With PET-OMat-S+D3(BJ) (machine-learned potential), we obtain for AlGaAs$_{2}$ (space group P3m1) a directionally averaged lattice thermal conductivity κ$_{L}$ at room temperature of 35.41 W m-1 K-1, a κ$_{L}$ perpendicular to c at room temperature of 38.00 W m-1 K-1, a phonon thermal conductivity along the c-axis at room temperature of 30.23 W m-1 K-1 and a directionally averaged lattice thermal conductivity at room temperature without isotope scattering of 35.91 W m-1 K-1. As measured, Al0.5Ga0.5As (alloy, F-43m) has a thermal conductivity of 11 W/(m K) (alloy).
With PET-MAD-S 1.6 (machine-learned potential), we obtain for Zn$_{2}$MgO$_{3}$ (space group I-4m2) (+2% equibiaxial strain in (100)) a directionally averaged lattice thermal conductivity κ$_{L}$ at room temperature of 33.25 W m-1 K-1, a κ$_{L}$ perpendicular to c at room temperature of 37.14 W m-1 K-1 and a directionally averaged lattice thermal conductivity at room temperature without isotope scattering of 35.74 W m-1 K-1.